Simulation summary

LDA on r2SCAN+rVV10 geometries predicts that an orthorhombic (Pca2_1) ZrO$_2$(001) ferroelectric capacitor with Pt(110) electrodes at zero bias (8 cation planes thick, fcc Pt strained to fit the film, abrupt single-domain model, polarization counted from cubic fluorite, polarized from bottom to top, with one O moved from the film's outermost layer into the electrode at the bottom interface, one per 80 Å², neutral cell) (remark: the same calculation in r2SCAN+rVV10 missed its lab check; the electrode is strained by up to 5.3%; an electrode reconstructed; the defect may be spread over several sites) has an energy to move that O into the electrode of 3.21 eV.
r2SCAN+rVV10 gives a shorted ZrO$_2$ FeCAP (Pca21 phase, (001) orientation) with CoAl(110) on both sides (8 cation planes thick, CsCl-type CoAl strained to fit the film, abrupt single-domain model, polarization counted from cubic fluorite, polarized from bottom to top, with one O moved from the film's outermost layer into the electrode at the bottom interface, one per 80 Å², neutral cell) (remark: this method missed its lab check; the electrode is strained by up to 6.5%; an energy is sensitive to spin) an energy to move that O into the electrode of 3.32 eV.
RPBE on r2SCAN+rVV10 geometries gives ferroelectric orthorhombic (Pca2_1) ZrO$_2$(001) sandwiched between short-circuited Si-terminated WSi$_2$(001) electrodes (8 cation planes thick, tetragonal WSi2 strained to fit the film, abrupt single-domain model, polarization counted from cubic fluorite, polarized from bottom to top, with one O moved from the film's outermost layer into the electrode at the top interface, one per 53 Å², neutral cell) (remark: the same calculation in r2SCAN+rVV10 missed its lab check) an energy to move that O into the electrode of 4.00 eV.
LDA on r2SCAN+rVV10 geometries predicts that an orthorhombic (Pca2_1) ZrO$_2$(001) ferroelectric capacitor with W(110) electrodes at zero bias (8 cation planes thick, bcc W strained to fit the film, abrupt single-domain model, polarization counted from cubic fluorite, polarized from bottom to top, with one O moved from the film's outermost layer into the electrode at the top interface, one per 80 Å², neutral cell) (remark: the same calculation in r2SCAN+rVV10 missed its lab check) has an energy to move that O into the electrode of 2.69 eV.